Calculated properties

## reaction Co(iPr-dad)2* → Co(iPr-dad)* + iPr-dad* on Si-terminated CoSi2(111) precovered with 5.4 Cl per nm², 1.49 nm² cell, iPr-dad: 1,4-diisopropyl-1,4-diazabutadiene
rev-vdW-DF2 results
remark: DFT didn't follow the whole path
transition-state Co–N bond length for the bond being broken: 1.93 Å
imaginary frequency of the transition state (magnitude, rigid slab): 137 1/cm
net Bader charge of the adsorbate at the transition state: 0.60 e
zero-point energy correction to the forward activation energy: -0.06 eV